Computed values

Task: estimate the r²SCAN result for the (11-20) surface of delafossite CuInO2 (R-3m) (10.1 Å film).
Answer: VBM depth below vacuum 4.50 eV

Task: estimate the PBE+D3(BJ) result for a neutral cadmium monovacancy in CdS (No. 119) (under -0.5% of biaxial strain in the (001) plane, 32-atom cell) (remark: doubtful: the moment doesn't fit the electron count, so bands are partly filled on this k-mesh).
Answer: net magnetic moment of the simulation cell (spin only) 0.889 μ_B and largest on-site spin moment 0.167 μ_B

Q: What does PBEsol give for an aluminum dopant on a scandium site in InScGa₂O₆ (No. 146) (1 in 4)?
A: The substitution energy is 1.57 eV.

Q: What does PBEsol give for Ta₂NbN₃ (No. 44)?
A: The calculated E_gap is 0.00 eV.